PBEsol on HSE06 geometries gives a Ca atom occupying a Ga lattice site complexed with an Al atom occupying a Ga lattice site in gallium mononitride (GaN) (charge 0, spin 1/2, about C1 symmetry, nucleus: Ga with 4 N at 1.92 to 1.96 Å, 1.96 Å from the atom with the most spin) a quadrupole coupling eQVzz/h of ⁶⁹Ga of 13.7 MHz and a net spin on the atom (in its Voronoi cell) of -0.002 electrons.